Compound & Space group & System & experiment & Method & Remark & Result \\
\hline
BiFeO₃ & P4mm & uniaxial strain ∥ [100]: +3% & BiFeO3 (perovskite): saturation moment per atom = 0.01 μB (in a saturating field, 5 K, weak ferromagnetism of canted antiferromagnet, epitaxial film, SQUID magnetometry) & TASK & - & magnetic moment 0.00 μB per atom \\
IrMnO₄ & P2/m & - & - & r2SCAN+SOC & - & calculated band gap 0.00 eV \\
AlN₆Sc₂Y₃ & Pmm2 & - & - & r2SCAN & - & calculated band gap 0.60 eV \\
LaNaO₆Si₂ & P4/mmm & - & - & PBEsol & - & elastic constant C33 298.5 GPa; elastic constant C44 183.2 GPa; Poisson's ratio (Hill average) 0.247; longitudinal speed of sound in a polycrystal 8.674 km/s; transverse speed of sound in a polycrystal 5.031 km/s; elastic Debye temperature 784.2 K \\
inverse perovskite InNSc₃ & - & uniaxial strain ∥ [001]: +0.5% & - & AM05 & - & density of states within about 0.2 eV of the Fermi level 0.489 states/eV per atom \\
Kr & Fm-3m & - & - & TASK & doubtful & hole mass (harmonic mean over directions) 3.488 m_e \\
Co₂La₃Sn₇ & Cmmm & - & - & PBEsol & - & formation energy -0.64 eV per atom \\
Cu2ZnTiS4 & Pmn21 & - & - & PBEsol & - & hole mass (harmonic mean over directions) 0.861 m_e \\
InO₃Sn & P-31m & -1.6% (0001) biaxial strain & - & PBEsol+D3 & - & calculated band gap 0.95 eV \\
Ti4Te5S & C2/m & - & - & r2SCAN & doubtful: the result may have an error that comes from the set-up or the analysis & mean distance from the Ti site to its first shell of neighbours 2.664 Å \\
AlB₂N₃ & Cmc2₁ & - & - & LDA & - & calculated band gap 4.78 eV \\
Ga₂STe₂ & Imm2 & +1.5% (100) biaxial strain & - & HSE06 & - & volume 30.2 Å³ per atom \\
cubic CaVO3 & Pm-3m & on the lattice of SrVO3 & - & PBEsol+DMFT & - & largest lasting moment of a d shell in the paramagnet 0.400 μB; largest instantaneous moment of a d shell 1.578 μB; mass enhancement of the quasiparticles 1.654 \\
AlRu₆Ti₅ & Immm & - & - & r2SCAN & - & elastic Debye temperature 509.1 K \\
TaTiRu2 & Pmma & +1% biaxial strain in the (010) plane & - & OFR2 & - & density of states within about 0.2 eV of the Fermi level 0.627 states/eV per atom \\
AlMo & C2/m & - & - & LDA & doubtful: it includes the strain energy of another functional's geometry & formation energy -0.13 eV per atom \\
Ge₄Ni & P3₁21 & +2% (0001) biaxial strain, out-of-plane dimension fixed & - & r2SCAN & - & density of states within about 0.4 eV of the Fermi level 0.373 states/eV per atom; energy relative to the unstrained cell 8.355 meV/atom; mean in-plane stress, positive in tension 4.071 GPa \\
Ag₃Al₃Ba₂SrY₃ & Imm2 & - & - & r2SCAN & - & density of states within about 0.4 eV of the Fermi level 0.664 states/eV per atom \\
Al₁₂CoNi & P-1 & uniaxial strain ∥ [001]: -1.2% & - & r2SCAN & - & longest distance from Al to its first shell of neighbours 2.961 Å \\
Pd₅Ti₂Zr & P4/mmm & - & - & r2SCAN & - & density of states within about 0.4 eV of the Fermi level 0.654 states/eV per atom; energy relative to the Imm2 order -6.433 meV/atom \\
Au₂Ni₅Rh₄ & P-1 & - & - & LDA & - & density of states within about 0.4 eV of the Fermi level 1.680 states/eV per atom; spin polarisation near the Fermi level -13.55 %; largest spin moment on one atom 0.367 μB \\
TiNbMo3Al3 & Pmm2 & - & - & PBEsol & - & density of states within about 0.2 eV of the Fermi level 0.678 states/eV per atom \\
Ge4SSe2Te & P4/mmm & - & - & r2SCAN & - & calculated band gap 0.00 eV \\
CuFOSr & P4/nmm & - & - & r2SCAN+D3(BJ) & without LO-TO splitting & highest zone-center phonon 415 cm⁻¹ \\
Ba₃O₉W₂ & R-3m & - & - & HSE06 & - & calculated band gap 4.16 eV \\
KO₂Y & P6₃/mmc & - & - & DD-r2SCANH & - & calculated smallest direct gap 7.065 eV \\
Co₈Fe₂Nb & C2/m & shear strain of +5.4% between the [010] and [100] directions & - & HSE06 & - & magnetic moment 1.79 μB per atom \\
Li₂MgSiTe₄ & I-4 & - & - & PBEsol & - & formation energy -0.58 eV per atom \\
CoNbTa₂Zr₂ & C2/m & - & - & r2SCAN & - & density 10.35 g/cm³; mean distance to the nearest neighbour 2.774 Å; lattice constant a 8.931 Å; lattice constant b 5.579 Å; lattice constant c 5.272 Å; β of the conventional cell 121.7 ° \\
Cr₂FeO₈Sr & P-3m1 & uniaxial strain ∥ [11-20]: +2% & - & HSE06 & - & density of states within about 0.4 eV of the Fermi level 0.148 states/eV per atom; spin polarisation near the Fermi level -100 %; largest spin moment on one atom 4.046 μB \\
Mg₆O₈Ti & Fm-3m & - & - & LDA & - & calculated band gap 3.65 eV \\
Ge & R-3m & - & - & WC & - & density of states within about 0.2 eV of the Fermi level 0.470 states/eV per atom; mean Fermi velocity 14.16 10⁵ m/s \\